First-principles data

Within DFT-HSE06, a nearest-neighbor Sc_Al–Vac_N pair in aluminum nitride (AlN) (charge -1, spin 1, about Cs symmetry, nucleus: Al with 3 N at 1.91 to 1.93 Å, 2.82 Å from the atom with the most spin) is found to have a quadrupole coupling constant C_Q(²⁷Al) of 3.81 MHz, an asymmetry parameter of the electric-field-gradient (EFG) tensor of 0.31, a net spin within the atom's Voronoi cell of 0.246 electrons, a N_s↑ − N_s↓ in the atom's PAW sphere of 0.027 electrons, a p-orbital spin population in the atom's PAW sphere of 0.048 electrons and a d-projected spin magnetization within the atom's PAW sphere of 0.012 electrons.